Simulation summary

| Compound | Symmetry | Method | Result |
|---|---|---|---|
| Co2Pt3 | I4/mmm | r2SCAN | calculated energy band gap 0.00 eV |
| AlSbO$_{4}$ | Cmmm | a fit to the RPA's screening (on r2SCAN's bands) | screening parameter μ 1.48 Å⁻¹ |
| Nb$_{2}$ZnTl$_{4}$O$_{8}$ | C2/m | HSE06 | enthalpy of formation -1.73 eV atom⁻¹ |
| Mg$_{2}$AsI$_{3}$Br$_{4}$ | P$\bar{3}$ | HSE06 | volume 38.9 Å³ per atom |